At the r2SCAN meta-GGA level, the (210) surface of CZr (space group #225) (15.8 Å thick slab, relaxed (1×1) surface cell, cleaved between planes 1.05 Å apart, both surfaces terminated by Zr and C, Zr atom 0.01 Å below the topmost atom) shows an outward displacement from the ideal bulk position of -0.12 Å, an in-plane displacement from the bulk position of 0.14 Å, a net Bader charge of 1.84 e and a nearest Zr–C separation of 2.108 Å.

At the DFT (PBEsol) level, a kink in the B step (close-packed, with a triangular microfacet) on the (111) surface of Al (space group Fm-3m) (unreconstructed, from the vicinal (13 15 7) surface with kinks 9.9 Å apart and terraces 8.2 Å wide, for the Al atom with 6 neighbours within 3.41 Å) shows a displacement u_⊥ from the bulk lattice site (normal to the vicinal plane, positive outwards) of -0.08 Å and an average change from bulk in the lengths of bonds to neighboring atoms of -2.4 %.

At the DFT (PBEsol) level, the open step along [11-2] on the Ti-ended (111) surface of TiN (space group Fm-3m) (unreconstructed, one layer high, from the vicinal (153) surface with terraces 4.5 Å wide, lowest-energy edge termination in PBEsol at midway chemical potentials, whose least coordinated atom is Ti with 3 neighbours, with 1 more N atom per period than the crystal and its terraces would have, for the Ti atom with 3 neighbours within 2.53 Å) shows a displacement u_⊥ from the bulk lattice site (normal to the vicinal plane, positive outwards) of -0.18 Å, an average change from bulk in the lengths of bonds to neighboring atoms of -7.8 % and a centre of the occupied d band (ε_d − E_F) of -3.10 eV.

According to r2SCAN meta-GGA, the (11-20) surface of Al3Ir (space group #194) (Na3As-type structure, 17.1 Å slab relaxed in a 1×1 surface cell, cleaved between planes 2.13 Å apart, mixed Ir/Al termination on both faces, for the Ir atom 0.31 Å below the topmost atom) has an outward displacement from the ideal bulk position of -0.17 Å, an in-plane displacement from the bulk position of 0.03 Å, a net Bader charge of -4.46 e and a nearest Ir–Al separation of 2.358 Å.

At the r2SCAN meta-GGA level, the (100) surface of CoSi (space group P213) (B20 structure, 17.5 Å slab, relaxed in the 1×1 cell, cut between atomic planes 1.28 Å apart, with Co and Si outermost on both sides, for the Co atom 2.15 Å below the outermost atom) (remark: r2SCAN probably overstates the clean faces' magnetism) shows an outward displacement from the ideal bulk position of -0.01 Å, an in-plane displacement from the bulk position of 0.03 Å, a net Bader charge of -0.52 e, a nearest Co–Si separation of 2.285 Å and an atomic magnetic moment of 0.48 Bohr magnetons.

According to r2SCAN meta-GGA, the (10-10) surface of Mg (space group #194) (bulk cleaved between atomic layers separated by 1.83 Å, 16.5 Å slab, 1×1 in-plane cell, outermost Mg after relaxation) has an outward displacement from the ideal bulk position of -0.06 Å, an in-plane displacement from the bulk position of 0.00 Å and a shortest Mg-Mg interatomic distance of 3.117 Å.

According to r2SCAN meta-GGA, the (101) surface of O2Ru (space group #136) (structure type: rutile, slab thickness: 15.3 Å, surface cell: 1×1 (relaxed), atomic plane spacing at cut: 0.99 Å, termination: O (both sides), atom: Ru, depth below outermost atom: 0.74 Å) has an outward displacement from the ideal bulk position of -0.04 Å, an in-plane displacement from the bulk position of 0.13 Å, a net Bader charge of 1.77 e and a nearest Ru–O separation of 1.855 Å.

At the r2SCAN meta-GGA level, the (0001) surface of Si (space group #194) (hexagonal-diamond structure, 19.0 Å slab, relaxed in the 1×1 cell, cut between atomic planes 2.37 Å apart, for the outermost Si atom) (remark: may depend on the slab's thickness) shows an outward displacement from the ideal bulk position of -0.06 Å, an in-plane displacement from the bulk position of 0.00 Å, a net Bader charge of -0.13 e, a shortest Si-Si interatomic distance of 2.322 Å and an atomic magnetic moment of 0.26 Bohr magnetons.